DFT results

1. ZnS0.5Te0.5/AlAs0.5P0.5 heterojunction on a (110) GaAs0.71P0.29 substrate: HSE06 + SOC (remark: this method failed a lab check: barrier for electrons) Ec(AlAs0.5P0.5) - Ec(ZnS0.5Te0.5) -0.409 eV
2. film of Ti3AlC2(0001) [P63/mmc] on MgGeN2(120) [Pna21]: r²SCAN+rVV10 (remark: this method failed a lab check: work of separation) interface separation energy 3.68 J m-2
3. Fm-3m Na2S(111) on Fm-3m Be2C(111): r²SCAN+rVV10 with HSE06 band edges Ev(Na2S) - Ev(Be2C) -2.11 eV, Ec(Na2S) - Ec(Be2C) -0.435 eV
4. PrN(100) [Fm-3m]/GeTe(100) [Fm-3m] interface: r²SCAN+rVV10 with HSE06 band edges (remark: 4f levels left out) Ev(PrN) - Ev(GeTe) -0.956 eV, Ec(PrN) - Ec(GeTe) -0.820 eV
5. film of BiOBr(001) [P4/nmm] on AlInP2(001) [P-4m2] [zincblende (100)]: r²SCAN+rVV10 interface separation energy 0.409 J m-2, d_min (film–substrate) 3.11 Å, dipole-induced potential shift at the interface -0.147 eV
6. film of La2O3(110) [Ia-3] on CuBSe2(101) [I-42d]: r²SCAN+rVV10 interface separation energy 1.48 J m-2, d_min (film–substrate) 1.31 Å, dipole-induced potential shift at the interface -2.80 eV
7. TiO2(101) [P42/mnm]/SnS(100) [Pnma] interface, lattice match 2: r²SCAN+rVV10 with HSE06 band edges Ev(TiO2) - Ev(SnS) -2.83 eV, Ec(TiO2) - Ec(SnS) -0.684 eV
8. Ge/GaAs0.875Sb0.125 on GaAs(110): HSE06 + SOC (remark: this method failed a lab check: barrier for electrons) Ec(GaAs0.875Sb0.125) - Ec(Ge) -0.00355 eV